Within transition-state theory on HSE06-D3(BJ)//r2SCAN+rVV10, the reaction O-H* + RuCp2 → O-Ru(C5H5)* + CpH (RuCp2 = bis(cyclopentadienyl)ruthenium) on non-crystalline SiO<sub>2</sub> with 4.1 surface OH groups per square nanometer (1.45 nm² slab cell, gas phase at 10 Pa) (remark: r2SCAN+rVV10 missed its lab check on sticking probabilities; includes a surface proton's move; one patch of a glass that a learned potential made; the reference surface relaxed to a lower form; the slab has a lower form) is found to have a log10 of the rate constant of the reverse reaction in s⁻¹ at 250 °C of 12.1.

Pd in an interstitial position in α-silicon nitride in #159 was studied in DD-RSH-CAM (remark: a lower state may be missing; this method missed its lab check on levels), where its PL band width W(300 K) for electron capture by the +1 state equals 0.64 eV.

Within r2SCAN+rVV10 on rescaled r2SCAN geometries, Cl trapped at a vacancy of Pt in PtAl2 in Fm-3m (Cl next to 8 Al) (remark: not checked against measurements; a lower, broken-up form of the interstitial isn't counted) is found to have a binding energy of interstitial chlorine to the vacancy excluding ZPE (positive for attraction) of 4.09 eV and an energy released when the vacancy captures an interstitial Cl atom (positive if exothermic, with r²SCAN zero-point correction) of 4.10 eV.

the removal of one hydrogen atom from an isolated AlH<sub>3</sub>(OH<sub>2</sub>) molecule to leave AlH<sub>2</sub>(OH<sub>2</sub>) was studied in CCSD(T)//ωB97X-D3(BJ) (remark: not checked against measurements), where its bond cleavage energy at 0 K equals 3.73 eV.

Within r2SCAN, LiRhAl<sub>2</sub> in #225 (remark: not checked against measurements) is found to have a Li s contribution to the projected density of states at the Fermi level of 1 %, a PDOS_Li-p(E<sub>F</sub>)/ΣPDOS(E<sub>F</sub>) of 2 %, a Rh s contribution to the projected density of states at the Fermi level of 2 %, a PDOS_Rh-p(E<sub>F</sub>)/ΣPDOS(E<sub>F</sub>) of 3 %, a PDOS_Rh-d(E<sub>F</sub>)/ΣPDOS(E<sub>F</sub>) of 32 % and an Al s contribution to the projected density of states at the Fermi level of 4 %.

Within a collision-limit estimate on ωB97M(2)//PBE0-D3(BJ), the gas-phase reaction SeMe(SMe) → SeMe + SMe (remark: not checked against measurements) is found to have an upper bound on log10(k∞/s⁻¹) at 200 °C of -8.5, an upper bound on log10(k∞/s⁻¹) at 300 °C of -4.0 and an upper bound on log10(k∞/s⁻¹) at 400 °C of -0.8.

Within optB88-vdW//r2SCAN+rVV10, tetrakis(dimethylamido)hafnium adsorbed on a full inhibitor layer of 1,2-ethanedithiol (bound by ethanedithiol → C2H4* + 2 S* + H2; 2.0 per nm²) on clean tungsten (110) surface (1.48 nm² of surface per supercell) (remark: not checked against measurements; the inhibitors move aside, over an unknown barrier) is found to have an adsorption energy of the intact molecule, negative when bound of -1.11 eV.

gaseous CuF⁺ (doublet, cation of: copper monofluoride) was studied in ωB97X-D3(BJ), where its Cu Hirshfeld charge equals 1.21 e, its F Hirshfeld charge equals -0.21 e, its integrated spin density on the Cu atom (Hirshfeld partitioning) equals 0.68 and its integrated spin density on the F atom (Hirshfeld partitioning) equals 0.32.